Calculated properties

* Co$_5$B$_2$ (Cmmm): r2SCAN (remark: doubtful: it relaxed to a cell whose proportions differ from the given one's by over 8%) net spin moment 1.10 μB/atom
* Co2AsO6 (P-31m): HSE06 net spin moment 0.11 μB/atom
* Fe5Ga2Si (I4/mmm), +0.75% biaxial strain in the (001) plane: r2SCAN net spin moment 1.22 μB/atom
* CrBaS$_2$ (P4/nmm), under biaxial strain of -3% in the (001) plane: r2SCAN net spin moment 1.00 μB/atom